non-crystalline Al2O3 with 7.2 surface OH groups per square nanometer, reaction O-H* + Mo(MeCp)(CO)2(NO) → O-Mo(CO)2(NO)* + MeCpH (Mo(MeCp)(CO)2(NO) = dicarbonyl(methylcyclopentadienyl)(nitrosyl)molybdenum) at a full inhibitor layer of acetic acid (bound by AcOH + OH* → C2H3O2* + H2O; 5.4 per nm²), supercell area of 1.11 nm² by r²SCAN+rVV10 (remark: one patch of a glass that a learned potential made; the reference layer relaxed to a lower form; the slab has a lower form) -> Bader charge of the reacting O atom at the transition state -1.43 e, Bader charge of the reacting H atom at the transition state 0.40 e, Bader charge of the reacting Mo atom at the transition state 1.82 e, Bader charge of the reacting C atom at the transition state -0.20 e
α-cristobalite SiO2 cut along the (101) plane and hydroxylated to 4.9 Q³ Si–OH groups per nm², etch step (*O)Si(CH3)3 + HF(g) → *OH + SiF(CH3)3(g) (HF breaking the last Si-O back bond), in-plane cell area of 1.63 nm² by r²SCAN+rVV10 (remark: charges from the smooth valence density) -> Bader charge of the reacting O atom at the transition state -1.57 e, Bader charge of the reacting Si atom at the transition state 2.87 e, Bader charge of the reacting F atom at the transition state -0.83 e, Bader charge of the reacting H atom at the transition state 0.73 e
bare amorphous HfO2 surface, etch step *HfF + HF(g) → *HfF-F + H (on 1 O) (HF splitting its H-F bond; once the site has reacted with 1 HF), cell area 1.19 nm² by r²SCAN+rVV10 (remark: one patch of a glass that a learned potential made) -> Bader charge of the reacting O atom at the transition state -1.35 e, Bader charge of the reacting Hf atom at the transition state 2.74 e, Bader charge of the reacting F atom at the transition state -0.77 e, Bader charge of the reacting H atom at the transition state 0.66 e
non-crystalline Ta2O5 with 4.7 surface OH groups per square nanometer, reaction [C4H9O3P]H* + Hf(NMe2)4 → [C4H9O3P]Hf(NMe2)3* + HNMe2 (Hf(NMe2)4 = tetrakis(dimethylamido)hafnium) at a full inhibitor layer of butylphosphonic acid (bound by BuPO3H2 + OH* → PC4H10O3* + H2O; 4.7 per nm²), supercell area of 1.27 nm² by r²SCAN+rVV10 (remark: an unconfirmed saddle; one patch of a glass that a learned potential made; the slab has a lower form) -> Bader charge of the reacting O atom at the transition state -1.49 e, Bader charge of the reacting H atom at the transition state 0.58 e, Bader charge of the reacting Hf atom at the transition state 2.40 e, Bader charge of the reacting N atom at the transition state -1.24 e